Crystal & Method & Remark & Result \\
\hline
ZrSrAlLaON glass (19.5 at.% Zr, 14.3 at.% Sr, 7.4 at.% Al, 2.2 at.% La, 35.2 at.% O and 21.6 at.% N) & r2SCAN+rVV10 & a learned potential made the glass & mean Born effective charge of aluminum 2.65 e; mean Born effective charge of lanthanum 3.94 e; mean Born effective charge of nitrogen -2.93 e; mean Born effective charge of oxygen -2.41 e; mean Born effective charge of strontium 2.55 e; mean Born effective charge of zirconium 4.33 e \\
Te-Si-Ge glass (31 at.% Si and 20 at.% Ge, balance Te) & r2SCAN+rVV10 & a learned potential made the glass & mean Born effective charge of germanium 1.47 e; mean Born effective charge of silicon 1.06 e; mean Born effective charge of tellurium -1.26 e \\
AlBSiON glass (19.7 at.% Al, 17.1 at.% B, 7 at.% Si, 30.4 at.% O and 25.9 at.% N) & r2SCAN+rVV10 & a learned potential made the glass & mean Born effective charge of aluminum 2.80 e; mean Born effective charge of boron 2.05 e; mean Born effective charge of nitrogen -2.14 e; mean Born effective charge of oxygen -1.87 e; mean Born effective charge of silicon 3.23 e \\
silicon magnesium strontium oxide glass (Mg/(Si+Mg+Sr) = 0.31, Sr/(Si+Mg+Sr) = 0.16) & r2SCAN+rVV10 & a learned potential made the glass & mean Born effective charge of magnesium 2.00 e; mean Born effective charge of oxygen -1.71 e; mean Born effective charge of silicon 3.03 e; mean Born effective charge of strontium 2.42 e \\
zinc silicon tungsten oxide glass (Si/(Zn+Si+W) = 0.3, W/(Zn+Si+W) = 0.18) & r2SCAN+rVV10 & a learned potential made the glass & mean Born effective charge of oxygen -1.85 e; mean Born effective charge of silicon 3.35 e; mean Born effective charge of tungsten 5.19 e; mean Born effective charge of zinc 2.18 e \\
gallium zinc oxide glass (Zn/(Ga+Zn) = 0.37) & r2SCAN+rVV10 & a learned potential made the glass & mean Born effective charge of gallium 2.87 e; mean Born effective charge of oxygen -1.97 e; mean Born effective charge of zinc 2.10 e \\
tantalum gallium titanium niobium oxide glass (Ga/(Ta+Ga+Ti+Nb) = 0.19, Ti/(Ta+Ga+Ti+Nb) = 0.16, Nb/(Ta+Ga+Ti+Nb) = 0.07) & r2SCAN+rVV10 & a learned potential made the glass & mean Born effective charge of gallium 3.36 e; mean Born effective charge of niobium 5.77 e; mean Born effective charge of oxygen -2.44 e; mean Born effective charge of tantalum 6.17 e; mean Born effective charge of titanium 5.04 e \\
B-N-C glass (39 at.% N and 13 at.% C, balance B, mass density 3.109 g cm⁻³) & r2SCAN+rVV10 & a learned potential made the glass; the glass is under strong stress & mean Born effective charge of boron 1.97 e; mean Born effective charge of carbon -0.76 e; mean Born effective charge of nitrogen -2.20 e \\
SiBaLaON glass (23.7 at.% Si, 10.1 at.% Ba, 5.1 at.% La, 53.2 at.% O and 7.9 at.% N) & r2SCAN+rVV10 & a learned potential made the glass & mean Born effective charge of barium 2.67 e; mean Born effective charge of lanthanum 3.84 e; mean Born effective charge of nitrogen -2.27 e; mean Born effective charge of oxygen -1.92 e; mean Born effective charge of silicon 3.10 e \\
tantalum silicon tellurium oxide glass (Te/(Ta+Si+Te) = 0.36, Si/(Ta+Si+Te) = 0.1) & r2SCAN+rVV10 & a learned potential made the glass & mean Born effective charge of oxygen -2.34 e; mean Born effective charge of silicon 4.02 e; mean Born effective charge of tantalum 6.27 e; mean Born effective charge of tellurium 4.23 e \\
SiAlBON glass (26.8 at.% Si, 12.4 at.% Al, 2.1 at.% B, 25.9 at.% O and 32.9 at.% N) & r2SCAN+rVV10 & a learned potential made the glass & mean Born effective charge of aluminum 2.80 e; mean Born effective charge of boron 1.93 e; mean Born effective charge of nitrogen -2.29 e; mean Born effective charge of oxygen -1.94 e; mean Born effective charge of silicon 3.24 e \\
SiAlON glass (24 at.% Si, 16.7 at.% Al, 31.4 at.% O and 27.8 at.% N) & r2SCAN+rVV10 & a learned potential made the glass & mean Born effective charge of aluminum 2.78 e; mean Born effective charge of nitrogen -2.26 e; mean Born effective charge of oxygen -1.92 e; mean Born effective charge of silicon 3.20 e \\
amorphous Ge31Sb16Se53 & r2SCAN+rVV10 & a learned potential made the glass & mean Born effective charge of germanium 2.24 e; mean Born effective charge of antimony 2.50 e; mean Born effective charge of selenium -2.05 e \\
silicon strontium oxide glass (Si$_{0.93}$Sr$_{0.07}$O$_{1.93}$) & r2SCAN+rVV10 & a learned potential made the glass; the cells have voids & mean Born effective charge of oxygen -1.63 e; mean Born effective charge of silicon 3.18 e; mean Born effective charge of strontium 2.37 e \\
ITZO glass (Sn:In:Zn = 67:24:9) & r2SCAN+rVV10 & a learned potential made the glass & mean Born effective charge of indium 3.38 e; mean Born effective charge of oxygen -2.10 e; mean Born effective charge of tin 4.10 e; mean Born effective charge of zinc 2.24 e \\
AlSiBaON glass (24.5 at.% Al, 14.8 at.% Si, 3 at.% Ba, 34.6 at.% O and 23.1 at.% N) & r2SCAN+rVV10 & a learned potential made the glass & mean Born effective charge of aluminum 2.69 e; mean Born effective charge of barium 2.71 e; mean Born effective charge of nitrogen -2.26 e; mean Born effective charge of oxygen -1.95 e; mean Born effective charge of silicon 3.10 e \\